DFT results

Compound, Space group, System, Functional, Result
C3H4BN2Cl3, P-1, "Cl vacancy, site 2i at 0.26 0.25 0.94, in equilibrium with the phases into which the crystal would decompose", r2SCAN+rVV10 with HSE06 band edges, energy of formation for net charge +1 with the electron chemical potential at the VBM -0.27 eV; energy of formation for net charge 0 with the electron chemical potential at the VBM 2.98 eV; energy of formation for net charge -1 with the electron chemical potential at the VBM 5.45 eV
Cu2FeSiSe4(001) surface, "I-42m, #121", "half a layer of Cu termination above 2 Se, from the bulk band edges", HSE06, valence band maximum below the vacuum level 5.39 eV